{"compound": "Ru(0001) slab carrying a complete H adlayer in the fcc hollows", "system": "reaction RuCp2 → C10H9Ru* + H* (by C-H scission; RuCp2 = bis(cyclopentadienyl)ruthenium), 1.01 nm² supercell, gas pressure 10 Pa", "method": "transition-state theory on optB88-vdW//r2SCAN+rVV10", "remark": "r2SCAN+rVV10 missed its lab check on sticking probabilities; another reaction may be faster; assumes that the H is carried off", "log10(net TOF / s⁻¹) at 150 °C, without competing reactions": -9.7, "log10(net TOF / s⁻¹) at 250 °C, without competing reactions": -7.8, "log10(net TOF / s⁻¹) at 350 °C, without competing reactions": -6.5, "log10(net TOF / s⁻¹) at 450 °C, without competing reactions": -5.5}
{"compound": "clean W(110) surface", "system": "reaction [C4H9S]* + Mo(NMe2)4 → NMe2* + [C4H9S]Mo(NMe2)3 (Mo(NMe2)4 = tetrakis(dimethylamido)molybdenum) at a full inhibitor layer of butanethiol (bound by BuSH → C4H9S* + ½ H2; 6.1 per nm²), less one molecule per cell,, 1.48 nm² supercell, gas pressure 10 Pa", "method": "transition-state theory on r2SCAN+rVV10", "remark": "not checked against measurements; from a constrained structure, not a true saddle; the final products' energy is unknown; the reference layer relaxed to a lower form; with estimated vibrations", "log10(net TOF / s⁻¹) at 150 °C, without competing reactions": -63.6, "log10(net TOF / s⁻¹) at 250 °C, without competing reactions": -52.6, "log10(net TOF / s⁻¹) at 350 °C, without competing reactions": -45.1}
{"compound": "methylated amorphous SiO2 (a model of SiOCH), with 2.8 Si-CH3 and 1.4 OH per nm², carrying the product of O-H* + Mo(cht)(CO)3 → O-Mo(CO)3(cht·H)*", "system": "reaction Mo(CO)3(cht·H)* + H2 → MoH(CO)3* + cht·H2, 1.45 nm² cell, gas at 10 Pa", "method": "transition-state theory on r2SCAN+rVV10", "remark": "not checked against measurements; a higher saddle may lie on the way; one patch of a glass that a learned potential made; the precursor's own reaction is doubtful; the slab may have a lower form; with estimated vibrations", "log10(net TOF / s⁻¹) at 150 °C, without competing reactions": -9.7, "log10(net TOF / s⁻¹) at 250 °C, without competing reactions": -7.4, "log10(net TOF / s⁻¹) at 350 °C, without competing reactions": -5.9, "log10(net TOF / s⁻¹) at 450 °C, without competing reactions": -4.8}
{"compound": "clean Cu(111) surface", "system": "reaction [C2H5S]* + Ru(EtCp)2 → EtCp* + [C2H5S]Ru(EtCp) (Ru(EtCp)2 = bis(ethylcyclopentadienyl)ruthenium) at a full inhibitor layer of ethanethiol (bound by EtSH → C2H5S* + ½ H2; 6.1 per nm²), 1.48 nm² supercell, gas pressure 10 Pa", "method": "transition-state theory on r2SCAN+rVV10", "remark": "not checked against measurements; a higher saddle may lie on the way; a surface atom is drawn up, over an unknown barrier; an inhibitor lifts off the surface, over an unknown barrier; from a constrained structure, not a true saddle; with estimated vibrations", "log10(net TOF / s⁻¹) at 150 °C, without competing reactions": -46.1, "log10(net TOF / s⁻¹) at 250 °C, without competing reactions": -36.8, "log10(net TOF / s⁻¹) at 350 °C, without competing reactions": -30.6}